amorphous gallium-zinc oxide (2:1 Ga:Zn), Ga atom (neighbours O at 1.82, 1.86, 1.90 and 1.94 Å; nearest metal Ga at 3.13 Å; 3.87 Å from the defect) at an O vacancy holding one H (charge 0; as H on metal; the missing O was bonded to 2 Ga and 2 Zn; nearest metals Ga at 1.8 Å, Ga at 2.0 Å, Zn at 2.1 Å, Zn at 2.7 Å and Zn at 2.8 Å) | LAK on r²SCAN geometries (remark: not checked against measurements; a learned potential made the glass; the isotropic part lacks core polarization; this form is never the stable one in HSE06) | isotropic ⁶⁹Ga hyperfine interaction A$_{iso}$ 205 MHz | smallest-magnitude ⁶⁹Ga A-tensor principal value 201 MHz | intermediate-magnitude principal component of the gallium-69 hyperfine interaction 201 MHz | ⁶⁹Ga hyperfine tensor eigenvalue of greatest magnitude 214 MHz
amorphous indium-gallium oxide (1:2 In:Ga), Ga atom (neighbours O at 1.85, 1.86, 1.89 and 1.91 Å; nearest metal Ga at 3.07 Å; 6.69 Å from the defect) at an O vacancy holding one H (charge 0; as H on metal; the missing O was bonded to 1 In and 2 Ga; nearest metals Ga at 1.7 Å, Ga at 1.9 Å, Ga at 3.0 Å, Ga at 3.2 Å and In at 3.3 Å) | HSE06 on r²SCAN geometries (remark: not checked against measurements; a learned potential made the glass; it may ionize in a larger cell; this method's Ga and In couplings were 30 to 70% too small in two measured radicals; the isotropic part lacks core polarization; this form is never the stable one in HSE06) | isotropic ⁶⁹Ga hyperfine interaction A$_{iso}$ 141 MHz | smallest-magnitude ⁶⁹Ga A-tensor principal value 137 MHz | intermediate-magnitude principal component of the gallium-69 hyperfine interaction 138 MHz | ⁶⁹Ga hyperfine tensor eigenvalue of greatest magnitude 148 MHz